Calculated properties

Compound	Symmetry	System	Theory	Surface energy [J/m2]	lab value
(100) zinc-blende ZnSe surface	F-43m	-	r2SCAN	0.60	ZnSe (F-43m): surface energy 0.6 J/m² ((110) face, fracture energy, fracture experiments)
(001) Sr2YIrO6 surface	P2_1/c	-	r2SCAN	1.23	-
(110) beta-CoAl surface	-	-	r2SCAN	2.39	-
(10-10) WO3 surface	P6	-	r2SCAN	0.50	-
(10-1) ZnTaMo3O8 surface	P2_1	-	r2SCAN+U	1.23	-
LiY2AlB8	Amm2	(111) surface	r2SCAN	2.07	-
(21-34) ordered In1.5Ga0.5O3 surface	R-3	-	r2SCAN	1.31	-
(111) VW4Mo4 surface	Fmmm	-	r2SCAN	3.43	-
(011) HfSnTe3 surface	Fddd	-	r2SCAN	0.21	-
irarsite (IrAsS)	P2_13	(302) surface	r2SCAN	1.89	-
Mg2HfIr2Ag	P4/mmm	(001) surface	r2SCAN	0.97	-
(103) Li2MnF4 surface	P4_122	-	r2SCAN+U	0.62	-